DFT results

HSE06 run on triclinic LaCoN3 in P-1, (100) surface plane, 16.2 Å film finished: valence band maximum below the vacuum level = 3.48 eV
SCAN+rVV10 run on ZrTi3Se8, sheet finished: valence band maximum below the vacuum level = 5.49 eV
LDA run on tetragonal Cs2MoOCl5 in I4mm, (100) surface plane, 14.3 Å film finished: valence band maximum below the vacuum level = 5.15 eV
r2SCAN run on orthorhombic RbAu2PSe4 in I222, (010) surface plane, 4.0 Å film finished: valence band maximum below the vacuum level = 5.46 eV
vdW-DF-C09 run on hexagonal RbLuO2 in P63/mmc, (11-20) surface plane, 5.1 Å film finished: valence band maximum below the vacuum level = 2.50 eV
TASK run on hexagonal Te2Se in P63mc, nanosheet, 2 layers (remark: doubtful) finished: valence band maximum below the vacuum level = 5.83 eV
HSE06 run on SrCuAs, film, in (11-20) orientation,, about 8 Å thick (on the ordered crystal's own axes), with Sb for the outermost As finished: valence band maximum below the vacuum level = 3.32 eV
HISS+SOC run on rock salt SrPo, (001) surface plane, 10.1 Å film finished: valence band maximum below the vacuum level = 4.17 eV
r2SCAN run on Ga2AlN2P in Imm2, (100) surface, 6.8 Å film finished: valence band maximum below the vacuum level = 5.69 eV
PBEsol run on SrCaMgP2, film, in (110) orientation,, about 8 Å thick (on the ordered crystal's own axes), with Ba for the outermost Ca finished: valence band maximum below the vacuum level = 2.45 eV
mBEEF run on La2PdO2 in I4/mmm, (101) surface, 11.3 Å film finished: valence band maximum below the vacuum level = 2.12 eV
HLE17 run on NaC in Immm, (010) surface, 8.1 Å film finished: valence band maximum below the vacuum level = 6.34 eV
HISS+SOC run on monoclinic PbCd3S4 in Cm, (010) surface plane, 6.3 Å film finished: valence band maximum below the vacuum level = 5.87 eV
HSE06 run on rhombohedral Mg2Cd2Se3Te in R3m, (11-20) surface plane, 8.7 Å film finished: valence band maximum below the vacuum level = 6.14 eV
r2SCAN run on AlP3, (10-11) film, about 10 Å thick, with In for the outermost Al finished: valence band maximum below the vacuum level = 4.11 eV
LDA run on HfW2O8 in P-3m1, sheet, 2 layers finished: valence band maximum below the vacuum level = 8.93 eV
r2SCAN run on Rb2NbO3F, (100) film, about 10 Å thick, with Na for the outermost Rb finished: valence band maximum below the vacuum level = 4.92 eV
LDA run on tetragonal In3Ga2P5 in I-4m2, (100) surface plane, 4.0 Å film finished: valence band maximum below the vacuum level = 5.51 eV
HSE06 run on orthorhombic Cd3Zn2S3Se2 in Imm2, (100) surface plane, 6.0 Å film finished: valence band maximum below the vacuum level = 6.07 eV
r2SCAN+D3(BJ)-ATM run on ZrTiI4, neutral Ti on the Zr site in a sheet, 36-atom cell finished: valence band maximum below the vacuum level = 4.32 eV
rMS-RPBEl run on rhombohedral In3Al2N2P3 in R3m, (11-20) surface plane, 5.7 Å film finished: valence band maximum below the vacuum level = 5.20 eV
r2SCAN run on rhombohedral NiGeO3 in R-3, (0001) surface plane, 13.6 Å film finished: valence band maximum below the vacuum level = 5.38 eV
r2SCAN run on SrCuSb in P63/mmc, (11-20) surface, 8.9 Å film finished: valence band maximum below the vacuum level = 3.71 eV
r2SCAN run on orthorhombic Zn2HfO4 in Pbam, (010) surface plane, 14.4 Å film finished: valence band maximum below the vacuum level = 6.14 eV
PBEsol run on Ca2ZnNAs in P21/m, (100) surface, 12.7 Å film finished: valence band maximum below the vacuum level = 2.33 eV
r2SCAN run on orthorhombic Li2ZrO3 in Cmmm, (100) surface plane, 8.4 Å film finished: valence band maximum below the vacuum level = 5.94 eV
HSE12+SOC run on Li4SrBi2 in R-3m, (11-20) surface, 9.5 Å film finished: valence band maximum below the vacuum level = 3.65 eV
PBEsol run on orthorhombic Fr2TeS2 in Cmc21, (110) surface plane, 19.2 Å film finished: valence band maximum below the vacuum level = 3.64 eV
PBEsol run on LiSn3BiTe5, (11-20) film, about 9 Å thick (on the ordered crystal's own axes), with Ge for the outermost Sn finished: valence band maximum below the vacuum level = 4.62 eV
HSE06 run on tetragonal CsTl2NbTe4 in I-42m, (100) surface plane, 20.5 Å film finished: valence band maximum below the vacuum level = 5.54 eV
r2SCAN+rVV10 run on monoclinic In2Al3As5 in Cm, (010) surface plane, 8.3 Å film finished: valence band maximum below the vacuum level = 5.47 eV
LDA run on monoclinic NaAlP2Se6 in C2, nanosheet, 1 layer finished: valence band maximum below the vacuum level = 6.27 eV